First-principles data

Au2Ba5Ga [Fmmm], substitutional silver on the gold site, 1 out of 8
functional: AM05
density of states within about 0.4 eV of the Fermi level: 1.038 states/eV per atom

Ag
functional: DFT (r2SCAN)
density of states within about 0.4 eV of the Fermi level: 0.283 states/eV per atom

Nb5Si3 [I4/mcm]
functional: HISS
density of states within about 0.4 eV of the Fermi level: 0.292 states/eV per atom

CoFeGa [I4mm]
functional: HSE12s
density of states within about 0.4 eV of the Fermi level: 0.387 states/eV per atom
spin polarisation near the Fermi level: -50.32 %
largest spin moment on one atom: 3.307 μB